## CaLa6Mg (space group C2/m, No. 12)
DFT-r2SCAN results
remark: metallic, and in good metals electrons carry most of the heat
Pugh's ductility index (B/G): 1.53
longitudinal acoustic velocity: 2.76 km s⁻¹
transverse sound velocity: 1.63 km s⁻¹
vm: 1.81 km s⁻¹
θ_Debye: 162 K
lower limit of lattice thermal conductivity: 0.31 W/(m K)

## CaMg14ZnO16 (space group P4/mmm, No. 123)
DFT-r2SCAN results
Pugh's ductility index (B/G): 1.32
longitudinal acoustic velocity: 9.31 km s⁻¹
transverse sound velocity: 5.72 km s⁻¹
vm: 6.31 km s⁻¹
θ_Debye: 883 K
lower limit of lattice thermal conductivity: 2.5 W/(m K)

## MnIr2Al4 (space group R-3m, No. 166)
DFT-r2SCAN results
remark: metallic, and in good metals electrons carry most of the heat
Pugh's ductility index (B/G): 1.96
longitudinal acoustic velocity: 5.70 km s⁻¹
transverse sound velocity: 3.14 km s⁻¹
vm: 3.50 km s⁻¹
θ_Debye: 424 K
lower limit of lattice thermal conductivity: 1.1 W/(m K)

## CuFeAlO4 (space group P4_122, No. 91)
r²SCAN+U results
Pugh's ductility index (B/G): 2.45
longitudinal acoustic velocity: 7.51 km s⁻¹
transverse sound velocity: 3.86 km s⁻¹
vm: 4.32 km s⁻¹
θ_Debye: 598 K
lower limit of lattice thermal conductivity: 1.8 W/(m K)

## Fe4Ir (space group I4/m, No. 87)
DFT-r2SCAN results
remark: metallic, and in good metals electrons carry most of the heat
Pugh's ductility index (B/G): 2.35
longitudinal acoustic velocity: 5.40 km s⁻¹
transverse sound velocity: 2.81 km s⁻¹
vm: 3.15 km s⁻¹
θ_Debye: 404 K
lower limit of lattice thermal conductivity: 1.1 W/(m K)

## ZrTi2Ni4As4 (space group Pm, No. 6)
DFT-r2SCAN results
remark: metallic, and in good metals electrons carry most of the heat
Pugh's ductility index (B/G): 2.02
longitudinal acoustic velocity: 5.82 km s⁻¹
transverse sound velocity: 3.18 km s⁻¹
vm: 3.54 km s⁻¹
θ_Debye: 428 K
lower limit of lattice thermal conductivity: 1.1 W/(m K)

## Ba3ZnMo2O9 (space group C2)
r²SCAN+U results
Pugh's ductility index (B/G): 2.12
longitudinal acoustic velocity: 5.82 km s⁻¹
transverse sound velocity: 3.13 km s⁻¹
vm: 3.50 km s⁻¹
θ_Debye: 437 K
lower limit of lattice thermal conductivity: 1.2 W/(m K)

## Ir3InGa2 (space group P4/mmm, No. 123)
DFT-r2SCAN results
remark: metallic, and in good metals electrons carry most of the heat
Pugh's ductility index (B/G): 2.77
longitudinal acoustic velocity: 4.63 km s⁻¹
transverse sound velocity: 2.28 km s⁻¹
vm: 2.56 km s⁻¹
θ_Debye: 311 K
lower limit of lattice thermal conductivity: 0.85 W/(m K)

## ordered Cs0.5Na0.5H (space group P4/nmm, No. 129)
DFT-r2SCAN results
Pugh's ductility index (B/G): 2.02
longitudinal acoustic velocity: 2.84 km s⁻¹
transverse sound velocity: 1.55 km s⁻¹
vm: 1.73 km s⁻¹
θ_Debye: 182 K
lower limit of lattice thermal conductivity: 0.41 W/(m K)

## BiFe2Si2O9 (space group P1, No. 1)
r²SCAN+U+rVV10 results
Pugh's ductility index (B/G): 1.78
longitudinal acoustic velocity: 4.90 km s⁻¹
transverse sound velocity: 2.78 km s⁻¹
vm: 3.09 km s⁻¹
θ_Debye: 397 K
lower limit of lattice thermal conductivity: 1.1 W/(m K)

## AgScF4 (space group P2_1/c, No. 14)
DFT-r2SCAN results
Pugh's ductility index (B/G): 2.21
longitudinal acoustic velocity: 4.03 km s⁻¹
transverse sound velocity: 2.14 km s⁻¹
vm: 2.39 km s⁻¹
θ_Debye: 293 K
lower limit of lattice thermal conductivity: 0.79 W/(m K)

## Sc4ZrRu (space group P4/mmm, No. 123)
DFT-r2SCAN results
remark: metallic, and in good metals electrons carry most of the heat
Pugh's ductility index (B/G): 1.99
longitudinal acoustic velocity: 5.16 km s⁻¹
transverse sound velocity: 2.83 km s⁻¹
vm: 3.15 km s⁻¹
θ_Debye: 335 K
lower limit of lattice thermal conductivity: 0.76 W/(m K)

## Sr3Zn9Al2 (space group Immm, No. 71)
DFT-r2SCAN results
remark: metallic, and in good metals electrons carry most of the heat
Pugh's ductility index (B/G): 2.28
longitudinal acoustic velocity: 3.50 km s⁻¹
transverse sound velocity: 1.84 km s⁻¹
vm: 2.06 km s⁻¹
θ_Debye: 225 K
lower limit of lattice thermal conductivity: 0.54 W/(m K)

## Nb3Mo3AlSn (space group R3, No. 146)
DFT-r2SCAN results
remark: metallic, and in good metals electrons carry most of the heat
Pugh's ductility index (B/G): 2.11
longitudinal acoustic velocity: 6.09 km s⁻¹
transverse sound velocity: 3.28 km s⁻¹
vm: 3.67 km s⁻¹
θ_Debye: 425 K
lower limit of lattice thermal conductivity: 1.1 W/(m K)

## Sr2Rh5InSi2 (space group P4/mbm, No. 127)
DFT-r2SCAN results
remark: metallic, and in good metals electrons carry most of the heat
Pugh's ductility index (B/G): 3.67
longitudinal acoustic velocity: 4.43 km s⁻¹
transverse sound velocity: 1.98 km s⁻¹
vm: 2.23 km s⁻¹
θ_Debye: 256 K
lower limit of lattice thermal conductivity: 0.69 W/(m K)

## Na3SbO3 (space group I-43m, No. 217)
DFT-r2SCAN results
Pugh's ductility index (B/G): 1.39
longitudinal acoustic velocity: 4.89 km s⁻¹
transverse sound velocity: 2.96 km s⁻¹
vm: 3.27 km s⁻¹
θ_Debye: 394 K
lower limit of lattice thermal conductivity: 0.98 W/(m K)

## MgPt2Al5 (space group Immm, No. 71)
DFT-r2SCAN results
remark: metallic, and in good metals electrons carry most of the heat
Pugh's ductility index (B/G): 3.11
longitudinal acoustic velocity: 4.60 km s⁻¹
transverse sound velocity: 2.18 km s⁻¹
vm: 2.46 km s⁻¹
θ_Debye: 284 K
lower limit of lattice thermal conductivity: 0.75 W/(m K)

## BaSrMgRh (space group R3m)
r²SCAN+rVV10 results
remark: metallic, and in good metals electrons carry most of the heat
Pugh's ductility index (B/G): 3.94
longitudinal acoustic velocity: 2.56 km s⁻¹
transverse sound velocity: 1.12 km s⁻¹
vm: 1.26 km s⁻¹
θ_Debye: 113 K
lower limit of lattice thermal conductivity: 0.24 W/(m K)

## Cr2RuPt9 (space group P4/mmm, No. 123)
DFT-r2SCAN results
remark: metallic, and in good metals electrons carry most of the heat
Pugh's ductility index (B/G): 2.64
longitudinal acoustic velocity: 4.41 km s⁻¹
transverse sound velocity: 2.21 km s⁻¹
vm: 2.48 km s⁻¹
θ_Debye: 300 K
lower limit of lattice thermal conductivity: 0.81 W/(m K)

## LaRhGa (space group P-62m, No. 189)
DFT-r2SCAN results
remark: metallic, and in good metals electrons carry most of the heat
Pugh's ductility index (B/G): 4.20
longitudinal acoustic velocity: 3.84 km s⁻¹
transverse sound velocity: 1.63 km s⁻¹
vm: 1.85 km s⁻¹
θ_Debye: 200 K
lower limit of lattice thermal conductivity: 0.52 W/(m K)

## Ba6Ag2In (space group Immm, No. 71)
DFT-r2SCAN results
remark: metallic, and in good metals electrons carry most of the heat
Pugh's ductility index (B/G): 1.66
longitudinal acoustic velocity: 2.41 km s⁻¹
transverse sound velocity: 1.39 km s⁻¹
vm: 1.54 km s⁻¹
θ_Debye: 130 K
lower limit of lattice thermal conductivity: 0.23 W/(m K)

## Ba8MgAu4 (space group C2/m, No. 12)
DFT-r2SCAN results
remark: metallic, and in good metals electrons carry most of the heat
Pugh's ductility index (B/G): 2.19
longitudinal acoustic velocity: 2.22 km s⁻¹
transverse sound velocity: 1.18 km s⁻¹
vm: 1.32 km s⁻¹
θ_Debye: 111 K
lower limit of lattice thermal conductivity: 0.20 W/(m K)

## TiPt4Zn2Ga (space group P4/mmm, No. 123)
DFT-r2SCAN results
remark: metallic, and in good metals electrons carry most of the heat
Pugh's ductility index (B/G): 4.32
longitudinal acoustic velocity: 4.24 km s⁻¹
transverse sound velocity: 1.78 km s⁻¹
vm: 2.02 km s⁻¹
θ_Debye: 245 K
lower limit of lattice thermal conductivity: 0.72 W/(m K)

## C12H24CdCl6N4O2 (space group P-1, No. 2)
r²SCAN+rVV10 results
Pugh's ductility index (B/G): 2.83
longitudinal acoustic velocity: 3.96 km s⁻¹
transverse sound velocity: 1.94 km s⁻¹
vm: 2.18 km s⁻¹
θ_Debye: 297 K
lower limit of lattice thermal conductivity: 0.92 W/(m K)

## Ba3Cu2Zn (space group P4/mmm, No. 123)
DFT-r2SCAN results
remark: metallic, and in good metals electrons carry most of the heat
Pugh's ductility index (B/G): 1.95
longitudinal acoustic velocity: 2.80 km s⁻¹
transverse sound velocity: 1.55 km s⁻¹
vm: 1.73 km s⁻¹
θ_Debye: 163 K
lower limit of lattice thermal conductivity: 0.33 W/(m K)

## BaMg2 (space group Fd-3m, No. 227)
DFT-r2SCAN results
remark: metallic, and in good metals electrons carry most of the heat
Pugh's ductility index (B/G): 2.04
longitudinal acoustic velocity: 3.55 km s⁻¹
transverse sound velocity: 1.93 km s⁻¹
vm: 2.15 km s⁻¹
θ_Debye: 197 K
lower limit of lattice thermal conductivity: 0.39 W/(m K)

## HfRh6Sb (space group P4/mmm)
DFT-r2SCAN results
remark: metallic, and in good metals electrons carry most of the heat
Pugh's ductility index (B/G): 2.10
longitudinal acoustic velocity: 5.48 km s⁻¹
transverse sound velocity: 2.96 km s⁻¹
vm: 3.30 km s⁻¹
θ_Debye: 398 K
lower limit of lattice thermal conductivity: 1.0 W/(m K)

## Ba2ZnSbTe5 (space group Cmc2_1, No. 36)
r²SCAN+rVV10 results
remark: metallic, and in good metals electrons carry most of the heat
Pugh's ductility index (B/G): 2.31
longitudinal acoustic velocity: 2.96 km s⁻¹
transverse sound velocity: 1.55 km s⁻¹
vm: 1.74 km s⁻¹
θ_Debye: 158 K
lower limit of lattice thermal conductivity: 0.32 W/(m K)

## BaLa2In3 (space group P4/mmm)
DFT-r2SCAN results
remark: metallic, and in good metals electrons carry most of the heat
Pugh's ductility index (B/G): 2.14
longitudinal acoustic velocity: 3.20 km s⁻¹
transverse sound velocity: 1.72 km s⁻¹
vm: 1.92 km s⁻¹
θ_Debye: 177 K
lower limit of lattice thermal conductivity: 0.36 W/(m K)

## BaSrFeO4 (space group Cmcm, No. 63)
r²SCAN+U results
remark: metallic, and in good metals electrons carry most of the heat
Pugh's ductility index (B/G): 1.93
longitudinal acoustic velocity: 5.70 km s⁻¹
transverse sound velocity: 3.16 km s⁻¹
vm: 3.52 km s⁻¹
θ_Debye: 433 K
lower limit of lattice thermal conductivity: 1.1 W/(m K)

## KInF4 (space group Pnma, No. 62)
DFT-r2SCAN results
Pugh's ductility index (B/G): 1.69
longitudinal acoustic velocity: 3.84 km s⁻¹
transverse sound velocity: 2.21 km s⁻¹
vm: 2.45 km s⁻¹
θ_Debye: 285 K
lower limit of lattice thermal conductivity: 0.70 W/(m K)

## ScVO4 (space group P2/c, No. 13)
DFT-r2SCAN results
Pugh's ductility index (B/G): 3.57
longitudinal acoustic velocity: 7.08 km s⁻¹
transverse sound velocity: 3.20 km s⁻¹
vm: 3.61 km s⁻¹
θ_Debye: 495 K
lower limit of lattice thermal conductivity: 1.6 W/(m K)